r2SCAN meta-GGA run on tetragonal Cd3Mn2SeTe4 (I-4m2), constrained to the Cd3Zn2SeTe4 lattice (remark: without LO-TO splitting) finished: ω_max(Γ) = 212 1/cm
PBEsol+D3 run on orthorhombic LiNO2 (Amm2) finished: V/N = 12 Å3/atom
r2SCAN meta-GGA run on rhombohedral MgZn2In2O6 (R3m), (11-20) in-plane biaxial strain of +2% finished: V/N = 13 Å3/atom
DFT (PBEsol) run on trigonal In2AgSn2 (P3m1) finished: formation energy per atom = 0.0 eV per atom
r2SCAN meta-GGA run on CsMgBeCl5 (P1) (remark: without LO-TO splitting) finished: ω_max(Γ) = 635 1/cm
r2SCAN meta-GGA run on tetragonal Al4P3As (I-42m), uniaxial [001] strain of +2.4%, laterally clamped finished: calculated bandgap energy = 1.7 eV
HSE06 hybrid DFT run on orthorhombic Ag2SiSeTe2 (Cmc21) finished: calculated Eg^dir = 1.426 eV
DFT (PBEsol) run on monoclinic Mg3HfZrTiN6 (C2) finished: relative permittivity εr (electronic contribution, averaged over directions) = 9.605, long-wavelength index of refraction (isotropic average) = 3.099
MACE-MPA-0 (machine-learned potential) run on orthorhombic RuAl2 (Fddd), ε_biax = +1% in the (100) plane, all other strains zero (remark: without LO-TO splitting) finished: ω_max(Γ) = 356 1/cm
PET-OMat-S (machine-learned potential) run on monoclinic SiGeO4 (Cc), (001) in-plane biaxial strain of -0.8% finished: V/N = 16 Å3/atom
r2SCAN meta-GGA run on rhombohedral Al5N2PAs2 (R3m) finished: V/N = 17 Å3/atom
HSE06 hybrid DFT run on rhombohedral KIrS2 (R3m), uniaxially strained by -1.5% along [0001] finished: unit-cell parameter a = 3.689 Å, unit-cell edge length c = 20.25 Å, theoretical density = 6.170 g cm⁻³, avg. NN distance rNN = 2.567 Å, smallest first-neighbour distance of potassium = 3.066 Å, maximum first-shell bond length around potassium = 3.933 Å
DFT (PBEsol) run on tetragonal YGaO2S (P4mm) finished: θD from the mean sound velocity = 455.7 K
HSE06 hybrid DFT run on orthorhombic Cs3Au2I (Immm), uniaxially strained by -2% along [001] finished: calculated bandgap energy = 3.3 eV
PET-MAD-S 1.6 (machine-learned potential) run on BaRaZrSnO6 (F-43m) finished: K0 = 145 GPa
DFT (PBEsol) run on tetragonal Ca2LaCu (P4mm) finished: lowest q = 0 optical phonon frequency ν_opt (minus sign if imaginary) = 76.99 1/cm, basal-plane resistivity due to electron-phonon scattering at room temperature = 109.4 μΩ cm, ρc (phonon-limited, 300 K) = 130.0 μΩ cm, λep = 0.733, mean free path le of conduction electrons at room temperature = 1.624 nm